{"formula": "MoSnPt3Se10", "sg": "P3m1", "xc": "PBEsol+DMFT", "highest long-lived on-site d-electron moment in the paramagnetic (PM) phase [μ_B]": 0.772, "largest instantaneous d-shell magnetic moment [μ_B]": 2.043, "quasiparticle mass renormalization": 1.253}
{"formula": "tetrataenite (FeNi)", "case": "under 4 GPa", "xc": "r2SCAN", "remark": "without LO-TO splitting", "highest phonon wavenumber at q = 0 (without LO–TO splitting) [1/cm]": 317}
{"formula": "BaPdIrSi2", "sg": "I-4m2, no. 119", "xc": "r2SCAN", "calculated density [g/cm3]": 7.698, "average nearest-neighbor distance ⟨dNN⟩ [Å]": 2.615, "unit-cell parameter a [Å]": 4.172, "cell length c [Å]": 12.20, "mean bond length between the Pd site and its 4 nearest neighbours [Å]": 2.395}
{"formula": "LaYSn2Sb2O12", "sg": "P31m", "case": "+2.25% biaxial strain in the (0001) plane", "xc": "TPSS", "computed direct gap Eg,dir [eV]": 1.918}
{"formula": "CdGa4As4Se", "sg": "R3m, no. 160", "case": "ε = +3% along [11-20], all other strain components zero", "xc": "r2SCAN", "computed direct gap Eg,dir [eV]": 0.453}
{"formula": "Sc6GaAl", "sg": "P-6m2, no. 187", "xc": "MACE-MPA-0 (machine-learned potential)", "bulk elastic modulus [GPa]": 59}
{"formula": "V4Al", "sg": "Fmmm, no. 69", "xc": "PBEsol", "electronic density of states near the Fermi level (within about 0.2 eV) [states/eV per atom]": 1.348}
{"formula": "TiWAl10", "sg": "P312, no. 149", "case": "ε_biax = +1.5% in the (0001) plane", "xc": "rVV10", "remark": "doubtful", "maximum site-projected spin moment [μ_B]": 0.000}
{"formula": "C2H6Cl2STe", "sg": "P21, no. 4", "xc": "rVV10", "volume [Å3/atom]": 15}
{"formula": "MoFeGaC", "sg": "P-3m1", "xc": "PBEsol", "net magnetization [μB per atom]": 0.3}
{"formula": "Ta4VW5", "sg": "P4/mmm, no. 123", "xc": "PBEsol", "elastic stiffness constant C33 [GPa]": 386.5, "elastic stiffness constant C44 [GPa]": 62.62, "Poisson's ratio (Voigt–Reuss–Hill average)": 0.370, "aggregate compressional wave velocity VP [km/s]": 4.548, "polycrystalline transverse sound velocity [km/s]": 2.065, "θD from elastic constants [K]": 274.8}
{"formula": "InPd2SnBi", "sg": "C2/m, no. 12", "xc": "HSE06", "volume [Å3/atom]": 22}
{"formula": "TiIr4In3", "sg": "I4/mmm, no. 139", "xc": "PBEsol", "electronic density of states near the Fermi level (within about 0.2 eV) [states/eV per atom]": 0.356}
{"formula": "Na3BrI2", "sg": "Cm, no. 8", "case": "P1 ordering", "xc": "r2SCAN", "remark": "doubtful: it includes the strain energy of another functional's geometry", "energy relative to the Imm2 ordering [meV/atom]": 1.512}
{"formula": "TiRh", "sg": "P4/mmm", "case": "+1.5% shear strain between [100] and [001]", "xc": "r2SCAN", "electronic density of states near the Fermi level (within about 0.2 eV) [states/eV per atom]": 1.168, "mean magnitude of the group velocity on the Fermi surface [10⁵ m/s]": 3.579, "strain energy [meV/atom]": 0.451, "shear stress [GPa]": 0.703}
{"formula": "Cr6FePt5", "sg": "Immm, no. 71", "xc": "PBEsol", "remark": "doubtful", "net magnetization [μB per atom]": 0.3}
{"formula": "PbPr2Sc2O7", "sg": "I4/mmm, no. 139", "case": "under 4 GPa", "xc": "PBEsol", "net magnetization [μB per atom]": 0.3}
{"formula": "Sc2PSb", "sg": "P63/mmc, no. 194", "case": "using the Sc2PBi cell parameters", "xc": "HSE06", "elastic stiffness constant C33 [GPa]": 144.1, "elastic stiffness constant C44 [GPa]": 66.28, "Poisson's ratio (Voigt–Reuss–Hill average)": 0.232, "aggregate compressional wave velocity VP [km/s]": 5.640, "polycrystalline transverse sound velocity [km/s]": 3.332, "θD from elastic constants [K]": 389.2}
{"formula": "ZrVSi2O7", "sg": "C2", "case": "spins alternating (110) planes", "xc": "RS-DDH", "computed electronic band gap [eV]": 3.5}
{"formula": "Ge2W", "sg": "I4/mmm", "xc": "HSE06", "electronic density of states near the Fermi level (within about 0.2 eV) [states/eV per atom]": 0.107}
{"formula": "GaBiSe2Te", "sg": "P3m1", "case": "+0.8% biaxial strain in the (0001) plane", "xc": "rev-vdW-DF2", "electronic density of states near the Fermi level (within about 0.2 eV) [states/eV per atom]": 0.096}
{"formula": "Hf5Ge3", "sg": "P63/mcm, no. 193", "case": "under 16 GPa", "xc": "MVS", "electronic density of states near the Fermi level (within about 0.4 eV) [states/eV per atom]": 0.391}
{"formula": "Zr2Sn", "sg": "P4/nmm", "xc": "HSE12s", "electronic density of states near the Fermi level (within about 0.2 eV) [states/eV per atom]": 0.620}
{"formula": "Co4AgCu", "sg": "Amm2", "xc": "PBEsol", "net magnetization [μB per atom]": 1.1}
{"formula": "Cu2Al3", "sg": "P-3m1, no. 164", "case": "+0.8% axial strain in the [1-100] direction", "xc": "SCAN", "computed electronic band gap [eV]": 0.0}
{"formula": "Cs2NiBrCl5", "sg": "I4mm, no. 107", "case": "ε_biax = +2.4% in the (001) plane", "xc": "MS0", "remark": "doubtful", "effective mass of electrons [m_0]": 1.35}
{"formula": "InAl4As4Sb", "sg": "R3m", "case": "-1% biaxial strain in the (0001) plane", "xc": "HSE06", "volume [Å3/atom]": 25}
{"formula": "LiAg3", "sg": "Pm-3m", "case": "on the lattice of PtAg3", "xc": "MACE-MPA-0 (machine-learned potential)", "GH [GPa]": 23.79, "Hill-averaged Young's modulus [GPa]": 63.51, "elastic stiffness constant C11 [GPa]": 79.51, "elastic stiffness constant C12 [GPa]": 56.22, "elastic stiffness constant C44 [GPa]": 38.24, "Poisson's ratio (Voigt–Reuss–Hill average)": 0.335}
{"formula": "BiOF", "sg": "R-3m, no. 166", "xc": "SevenNet-0 (machine-learned potential)", "bulk elastic modulus [GPa]": 55}
{"formula": "TiFeCoSi", "sg": "P4222", "xc": "PBEsol+DMFT", "computed electronic band gap [eV]": 0.0}
{"formula": "Sr2YBiO2Te3", "sg": "Cm, no. 8", "case": "ε_biax = +1.2% in the (001) plane", "xc": "r2SCAN", "hole effective mass mh* harmonically averaged over directions [m_0]": 0.607, "strain energy [meV/atom]": 1.625, "half-trace of the in-plane stress tensor (compression negative) [GPa]": 0.830}
{"formula": "SrCaAg2F8", "sg": "I422", "xc": "OFR2", "remark": "doubtful: a missing or small moment may come from starting with too little spin, or none", "electronic density of states near the Fermi level (within about 0.4 eV) [states/eV per atom]": 0.446}